Calculated properties

At the PET-OMAD-S (machine-learned potential) level, SrCa5V4O14 (Amm2) (remark: doubtful: the cell and its end members may not have kept one structure) shows an energy of mixing from Sr3V2O7 and Ca3V2O7 in the I4/mmm structure of 8.705 meV/atom. At the PBEsol level, Sr3Ca3V4O14 (Cmmm) (remark: doubtful: the cell and its end members may not have kept one structure) shows an energy of mixing from Sr3V2O7 and Ca3V2O7 in the I4/mmm structure of 8.250 meV/atom.